{"formula": "I-4 Ni3P(110) on Fm-3m La(110)", "xc": "r2SCAN+rVV10", "work of separation [J/m²]": 3.02, "shortest distance across [Å]": 2.69, "contact potential [eV]": 1.93}
{"formula": "Ti1 W4", "sg": "C2/m, no. 12", "case": "(310) facet", "xc": "r²SCAN", "surface energy [J/m²]": 3.45}
{"formula": "Fm-3m Ag(100) on Pa-3 PtAs2(100)", "xc": "r2SCAN+rVV10", "shortest distance across [Å]": 2.60, "interface dipole [eV]": -1.01}
{"formula": "hexagonal InN(0001)A/trigonal PtS2(0001) stack", "xc": "r2SCAN+rVV10 with HSE06 band edges", "valence offset (film less substrate) [eV]": -1.02, "conduction offset (film less substrate) [eV]": -1.54}
{"formula": "ordered Ga0.5Al0.5N", "sg": "P3m1, no. 156", "xc": "r2SCAN+rVV10", "volume [Å³ per atom]": 10.8}
{"formula": "hexagonal MoTe2(0001)/hexagonal GaS(0001) stack", "xc": "r2SCAN+rVV10 with HSE06 band edges", "valence offset (film less substrate) [eV]": 0.966, "conduction offset (film less substrate) [eV]": -0.103}
{"formula": "rhombohedral KLaTe2(11-20) grown on tetragonal Bi2O2Se(103)", "xc": "r2SCAN+rVV10", "work of separation [J/m²]": 0.749, "shortest distance across [Å]": 2.11, "interface dipole [eV]": -0.455}
{"formula": "rhombohedral NaErS2(10-14) grown on cubic Si(110), fit 3", "xc": "r2SCAN+rVV10", "work of separation [J/m²]": 0.764, "shortest distance across [Å]": 2.26, "interface dipole [eV]": -1.71}